{"formula": "isolated slab with 12 metal-atom layers built from bulk ferroelectric Pca21 ZrO2 in the (100) orientation", "case": "bulk P ∥ c, clean slab", "xc": "r2SCAN on r2SCAN+rVV10 geometries", "remark": "not checked against measurements", "surface formation energy (mean of both faces) [J m-2]": 1.51, "relative energy with the bulk monoclinic (P21/c) phase set to zero [meV per cation]": 252.5, "E_rel of the parent crystal (reference: bulk monoclinic P21/c) [meV per cation]": 50.0, "absolute value of the vacuum-level discontinuity across the film [eV]": 0.00}